Simulation summary

Calculations on antimony replacing sulfur in a sheet of molybdenum sulfide (MoS₂) (12.5% Sb doping) with LAK yield a total magnetization of the cell of 1 μ_B and a largest local spin magnetic moment μ_spin of 0.151 μ_B.

With SCAN, we obtain for bismuth replacing germanium in GeSiO₄ in I4₁md, tetragonal (on 1 of 6 sublattice sites) (remark: doubtful) a total magnetization of the cell of 0.500 μ_B and a largest local spin magnetic moment μ_spin of 0.154 μ_B.

With PBEsol, we obtain for a neutral germanium antisite on the sulfur site in a sheet of Ge₂SSe (36 atoms/cell) (remark: doubtful: the moment doesn't fit the electron count, so bands are partly filled on this k-mesh) a total magnetization of the cell of 1.429 μ_B and a largest local spin magnetic moment μ_spin of 0.095 μ_B.

With PBEsol, we obtain for a neutral Li interstitial in MgO2 in Pa-3 (24-atom cell) a total magnetization of the cell of 0.999 μ_B and a largest local spin magnetic moment μ_spin of 0.137 μ_B.

With LDA, we obtain for a neutral Ge vacancy in GeSi2O6 in C2 (36-atom cell) a total magnetization of the cell of 4 μ_B and a largest local spin magnetic moment μ_spin of 0.895 μ_B.

Calculations on oxygen replacing hydrogen (2-fold site) in potassium magnesium hydride (K₂MgH₄) in I4/mmm, tetragonal (2.78% O doping, +3.6% biaxial strain in the (001) plane) with PBEsol (remark: doubtful: the moment doesn't fit the electron count, so bands are partly filled on this k-mesh) yield a total magnetization of the cell of 0.816 μ_B and a largest local spin magnetic moment μ_spin of 0.101 μ_B.

Calculations on a neutral Se vacancy (site 5 of 7) in Mo4Se7Te in P3m1 (36-atom cell) with LDA yield a total magnetization of the cell of 0.000 μ_B and a largest local spin magnetic moment μ_spin of 0.000 μ_B.

Calculations on gold replacing manganese in rubidium manganese sulfide (Rb₂MnS₂) in Ibam, orthorhombic (on 1 of 6 sublattice sites) with r²SCAN+rVV10 (remark: not the ground state) yield a total magnetization of the cell of 24 μ_B and a largest local spin magnetic moment μ_spin of 4.151 μ_B.

With r2SCAN, we obtain for a neutral zinc antisite on the phosphorus site in ZnPS₃ in C2/m, monoclinic (30 atoms/cell) a total magnetization of the cell of 1 μ_B and a largest local spin magnetic moment μ_spin of 0.129 μ_B.

Calculations on silicon replacing boron in CaB₂PtO₆ in R3̄, rhombohedral (25% Si doping) with PBE yield a total magnetization of the cell of 1.001 μ_B and a largest local spin magnetic moment μ_spin of 0.505 μ_B.

Calculations on a neutral magnesium-site vacancy in magnesium telluride (MgTe) in Cmc2₁, orthorhombic (biaxial ε∥ = +1.5% on (101̄0), 32 atoms/cell) with MS2 yield a total magnetization of the cell of 2 μ_B and a largest local spin magnetic moment μ_spin of 0.207 μ_B.

Calculations on manganese replacing zinc in magnesium zinc oxide (MgZnO₂) in P3m1, trigonal (on 1 of 9 sublattice sites) with PBEsol yield a total magnetization of the cell of 5.001 μ_B and a largest local spin magnetic moment μ_spin of 4.305 μ_B.

Calculations on a neutral arsenic-site vacancy (next to 3 Al and 1 Ga) in GaAl₂PAs₂ in P3m1, trigonal (24 atoms/cell) with r2SCAN (remark: doubtful: the moment doesn't fit the electron count, so bands are partly filled on this k-mesh) yield a total magnetization of the cell of 0.889 μ_B and a largest local spin magnetic moment μ_spin of 0.060 μ_B.

With PBE, we obtain for N substituting for O (3-fold site) in HfO2 in Pca21 (6.25% N) a total magnetization of the cell of 1 μ_B and a largest local spin magnetic moment μ_spin of 0.845 μ_B.

With PBE, we obtain for antimony replacing selenium in GeSSe in Cc, monoclinic (12.5% Sb doping) a total magnetization of the cell of 0.999 μ_B and a largest local spin magnetic moment μ_spin of 0.257 μ_B.

Calculations on Bi substituting for S (site 1 of 3) in SnTi2S6 in P-3m1 (4.17% Bi) with PBE0 (remark: doubtful) yield a total magnetization of the cell of 0.000 μ_B and a largest local spin magnetic moment μ_spin of 0.018 μ_B.

Calculations on a neutral gallium-site vacancy in indium gallium oxide (InGaO₃) in R3c, rhombohedral (40 atoms/cell) with PBEsol yield a total magnetization of the cell of 2.999 μ_B and a largest local spin magnetic moment μ_spin of 0.327 μ_B.

With r²SCAN+rVV10, we obtain for a neutral indium-site vacancy in scandium indium oxide (ScInO₃) in R32, rhombohedral (40 atoms/cell) a total magnetization of the cell of 3 μ_B and a largest local spin magnetic moment μ_spin of 0.641 μ_B.

Calculations on a neutral As vacancy (site 1 of 2) in CsAsSe2 in P21/c (32-atom cell) with PBEsol+D3 (remark: doubtful) yield a total magnetization of the cell of 0.333 μ_B and a largest local spin magnetic moment μ_spin of 0.122 μ_B.

With PBEsol, we obtain for a neutral Ga vacancy (site 3 of 4) in InGa4AlP6 in P1 (24-atom cell) (remark: doubtful) a total magnetization of the cell of 0.211 μ_B and a largest local spin magnetic moment μ_spin of 0.035 μ_B.

Calculations on a neutral gallium-site vacancy (4-fold site) in gallium lutetium oxide (GaLuO₃) in Cm, monoclinic (30 atoms/cell) with PBEsol yield a total magnetization of the cell of 3 μ_B and a largest local spin magnetic moment μ_spin of 0.459 μ_B.

With r2SCAN, we obtain for a neutral antimony-site vacancy in In₃As₂Sb in P3m1, trigonal (24 atoms/cell) (remark: doubtful: the moment doesn't fit the electron count, so bands are partly filled on this k-mesh) a total magnetization of the cell of 0.532 μ_B and a largest local spin magnetic moment μ_spin of 0.057 μ_B.

With LDA, we obtain for sulfur replacing chlorine in CsHClF in Ima2, orthorhombic (on 1 of 8 sublattice sites) a total magnetization of the cell of 1 μ_B and a largest local spin magnetic moment μ_spin of 0.850 μ_B.

Calculations on a neutral In vacancy (site 3 of 4) in In4AlAs2Sb3 in Cm (30-atom cell) with PBEsol (remark: doubtful: the moment doesn't fit the electron count, so bands are partly filled on this k-mesh) yield a total magnetization of the cell of 0.552 μ_B and a largest local spin magnetic moment μ_spin of 0.060 μ_B.